Computed values

Within r2SCAN+rVV10, methoxo(methyl)bis(methylcyclopentadienyl)hafnium adsorbed on clean Pt(111) surface (cell footprint 1.07 nm²) (remark: its electronic state is in doubt) is found to have a molecular adsorption energy, E(surface + molecule) − E(surface) − E(molecule) of -2.12 eV.

H2O adsorbed on a full inhibitor layer of acetic acid (bound by AcOH → C2H3O2* + ½ H2; 6.8 per nm²) on clean Co(0001) surface (cell footprint 1.47 nm²) was studied in r2SCAN+rVV10 (remark: this method missed its lab check on layers' densities and losses), where its molecular adsorption energy, E(surface + molecule) − E(surface) − E(molecule) equals -0.65 eV.

Within rev-vdW-DF2//r2SCAN+rVV10, H2 adsorbed on a-TiO₂, 4.1 OH·nm⁻², with O-Ru(C₅H₅)* from ruthenocene (O-H* + RuCp2 → O-Ru(C₅H₅)* + CpH) (cell footprint 1.46 nm²) (remark: not checked against measurements; includes a rearrangement of the surface; one patch of a glass that a learned potential made) is found to have a molecular adsorption energy, E(surface + molecule) − E(surface) − E(molecule) of -0.32 eV.

Within r2SCAN+rVV10, HfCl4 adsorbed on a full inhibitor layer of isopropanol (bound by iPrOH → C3H7O* + ½ H2; 3.4 per nm²), less one molecule per cell, on clean Cu(111) surface (cell footprint 1.48 nm²) (remark: not checked against measurements) is found to have a molecular adsorption energy, E(surface + molecule) − E(surface) − E(molecule) of -1.08 eV.

Within rev-vdW-DF2//r2SCAN+rVV10, MoO2Cl2 adsorbed on a full inhibitor layer of butanethiol (bound by BuSH + NH2* → C4H9S* + NH3; 3.4 per nm²) on NH₂/H-terminated Si(100)-(2×1) (one of each per dimer, all NH₂ on the same side of the dimer row) (cell footprint 1.18 nm²) (remark: not checked against measurements) is found to have a molecular adsorption energy, E(surface + molecule) − E(surface) − E(molecule) of -0.34 eV.

(benzene)(1,3-cyclohexadiene)ruthenium adsorbed on hydroxylated (1̄11) surface of monoclinic ZrO₂, with 4.5 bridging OH groups per nm² (cell footprint 1.33 nm²) was studied in ωB97M-V//r2SCAN+rVV10 (remark: not checked against measurements), where its molecular adsorption energy, E(surface + molecule) − E(surface) − E(molecule) equals -1.11 eV.

Within HSE06-D3(BJ)//r2SCAN+rVV10, bis(1-dimethylamino-2-propoxo)copper adsorbed on a full inhibitor layer of (dimethylamino)trimethylsilane (bound by SiMe3(NMe2) + H* → SiC3H9* + C2H7N; 2.8 per nm²) on amorphous SiO2 with 4.1 OH per nm² (1.45 nm² cell) (remark: not checked against measurements; crowded by its periodic images; one patch of a glass that a learned potential made; the slab has a lower form) is found to have a molecular adsorption energy, E(surface + molecule) − E(surface) − E(molecule) of -0.76 eV.

Within r2SCAN+rVV10, bis(ethylcyclopentadienyl)ruthenium adsorbed on a full inhibitor layer of (3-aminopropyl)triethoxysilane (bound by APTES → SiC9H22NO3* + H*; 1.7 per nm²) on amorphous Si3N4 with 4.3 NH2 and 4.3 NH per nm² (1.16 nm² cell) (remark: not checked against measurements; one patch of a glass that a learned potential made; the reference layer relaxed to a lower form; the slab has a lower form) is found to have a molecular adsorption energy, E(surface + molecule) − E(surface) − E(molecule) of -0.91 eV.

HfCl4 adsorbed on a full inhibitor layer of FC6H4NH2 (bound by FC6H4NH2 + OH* → C6H5NF* + H2O; 3.3 per nm²), less one molecule per cell, on a-HfO₂ with an OH site density of 6.7 sites/nm² (cell footprint 1.19 nm²) was studied in optB88-vdW//r2SCAN+rVV10 (remark: not checked against measurements; includes a rearrangement of the surface; one patch of a glass that a learned potential made), where its molecular adsorption energy, E(surface + molecule) − E(surface) − E(molecule) equals -2.57 eV.

Within r2SCAN+rVV10, bis(ethylcyclopentadienyl)ruthenium adsorbed on a full inhibitor layer of (dimethylamino)trimethylsilane (bound by SiMe3(NMe2) → SiMe3(NMe2)*; 0.9 per nm²) on amorphous Al₂O₃ surface with 7.2 F atoms per nm² (cell footprint 1.11 nm²) (remark: not checked against measurements; crowded by its periodic images; one patch of a glass that a learned potential made; the slab has a lower form) is found to have a molecular adsorption energy, E(surface + molecule) − E(surface) − E(molecule) of -1.04 eV.

Tetrakis(dimethylamido)hafnium adsorbed on a full inhibitor layer of acetylacetone (enol) (bound by Hacac + OH* → C5H7O2* + H2O; 2.8 per nm²), less one molecule per cell, on wurtzite CoO(0001) with 5.7 bridging OH per nm² (a model of cobalt's native oxide) (1.40 nm² cell) was studied in rev-vdW-DF2//r2SCAN+rVV10 (remark: not checked against measurements; it binds more strongly between the inhibitors; this method nearly closes the oxide's gap), where its molecular adsorption energy, E(surface + molecule) − E(surface) − E(molecule) equals -0.68 eV.

Dicarbonyl(cyclopentadienyl)(ethyl)ruthenium adsorbed on a full inhibitor layer of aniline (bound by aniline → C6H6N* + ½ H2; 4.5 per nm²), less one molecule per cell, on clean TiN(100) (cell footprint 1.78 nm²) was studied in optB88-vdW//r2SCAN+rVV10 (remark: not checked against measurements), where its molecular adsorption energy, E(surface + molecule) − E(surface) − E(molecule) equals -1.00 eV.

RuO4 adsorbed on a full inhibitor layer of butyltrihydroxysilane (bound by Si(nBu)(OH)3 → SiC4H11O3* + ½ H2; 5.1 per nm²), less one molecule per cell, on clean Ru(0001) surface (cell footprint 1.57 nm²) was studied in r2SCAN+rVV10 (remark: not checked against measurements; the adsorbed precursor is ionized, so this holds only at about one per cell; the reference layer relaxed to a lower form), where its molecular adsorption energy, E(surface + molecule) − E(surface) − E(molecule) equals -1.28 eV.

Within optB88-vdW//r2SCAN+rVV10, MoO2Cl2 adsorbed on a full inhibitor layer of tris(dimethylamino)(methyl)silane (bound by SiMe(NMe2)3 → SiC5H15N2* + C2H6N*; 1.3 per nm²), less one molecule per cell, on clean Mo(110) surface (cell footprint 1.54 nm²) (remark: not checked against measurements) is found to have a molecular adsorption energy, E(surface + molecule) − E(surface) − E(molecule) of -4.95 eV.

Bis(ethylcyclopentadienyl)ruthenium adsorbed on a full inhibitor layer of pyridine (bound by pyridine → C5H4N* + H*; 2.0 per nm²) on amorphous MoO₃ surface bearing 4.1 OH groups per square nanometer, a model of the native oxide on Mo metal (cell footprint 1.46 nm²) was studied in r2SCAN+rVV10 (remark: not checked against measurements; a structure isn't fully relaxed; one patch of a glass that a learned potential made), where its molecular adsorption energy, E(surface + molecule) − E(surface) − E(molecule) equals -0.98 eV.

Within rev-vdW-DF2//r2SCAN+rVV10, Si3H8 adsorbed on unpassivated, adsorbate-free p(2x2) Si₀.₅Ge₀.₅(100) with buckled surface dimers (cell footprint 1.22 nm²) (remark: not checked against measurements; one random arrangement of the alloy) is found to have a molecular adsorption energy, E(surface + molecule) − E(surface) − E(molecule) of -0.71 eV.

Tetrakis(dimethylamido)hafnium adsorbed on a full inhibitor layer of acetylacetone (enol) (bound by Hacac + OH* → C5H7O2* + H2O; 2.5 per nm²) on disordered RuO₂ on Ru(0001) with an OH density of 3.8 nm⁻² (ruthenium native-oxide model) (cell footprint 1.57 nm²) was studied in r2SCAN+rVV10 (remark: not checked against measurements; its electronic state is in doubt; one patch of a glass that a learned potential made), where its molecular adsorption energy, E(surface + molecule) − E(surface) − E(molecule) equals -1.53 eV.

Within RPBE//r2SCAN+rVV10, (2,4-dimethylpentadienyl)(ethylcyclopentadienyl)ruthenium adsorbed on pristine C54-TiSi₂(001) (cell footprint 1.57 nm²) (remark: not checked against measurements; the adsorbed molecule has a nearly broken bond; the slab has a lower form) is found to have a molecular adsorption energy, E(surface + molecule) − E(surface) − E(molecule) of -0.26 eV.

Dimethylbis(methylcyclopentadienyl)hafnium adsorbed on a full inhibitor layer of butanethiol (bound by BuSH → C4H9S* + ½ H2; 6.1 per nm²), less one molecule per cell, on bare W(110) (1.48 nm² cell) was studied in r2SCAN+rVV10 (remark: not checked against measurements; the reference layer relaxed to a lower form), where its molecular adsorption energy, E(surface + molecule) − E(surface) − E(molecule) equals -0.65 eV.

MoCl5 adsorbed on a full inhibitor layer of pyridine (bound by pyridine → C5H4N* + ½ H2; 5.2 per nm²), less one molecule per cell, on bare cubic TaN(100), distorted (1.54 nm² cell) was studied in r2SCAN+rVV10 (remark: not checked against measurements; the adsorbed precursor is ionized, so this holds only at about one per cell; the ideal slab's distortion is peculiar to this cell), where its molecular adsorption energy, E(surface + molecule) − E(surface) − E(molecule) equals -2.49 eV.

MoCl5 adsorbed on hydroxyl-covered wurtzite ZnO(0001) (bridging OH coverage 5.6 nm⁻²) (cell footprint 1.08 nm²) was studied in ωB97M-V//r2SCAN+rVV10 (remark: not checked against measurements; includes a rearrangement of the surface; the polar slab has an unscreened field), where its molecular adsorption energy, E(surface + molecule) − E(surface) − E(molecule) equals -5.01 eV.

HfCl4 adsorbed on a full inhibitor layer of butanethiol (bound by BuSH → C4H9S* + ½ H2; 7.0 per nm²) on clean Rh(111) surface (cell footprint 0.99 nm²) was studied in r2SCAN+rVV10 (remark: not checked against measurements; r2SCAN+rVV10's magnetism here may be an artefact), where its molecular adsorption energy, E(surface + molecule) − E(surface) − E(molecule) equals -0.31 eV.

Tricarbonyl(trimethylenemethane)ruthenium adsorbed on a full inhibitor layer of aniline (bound by aniline → C6H6N* + ½ H2; 3.4 per nm²), less one molecule per cell, on clean WC(0001) (W-terminated) (cell footprint 0.88 nm²) was studied in r2SCAN+rVV10 (remark: not checked against measurements; the layer has a lower form), where its molecular adsorption energy, E(surface + molecule) − E(surface) − E(molecule) equals -1.76 eV.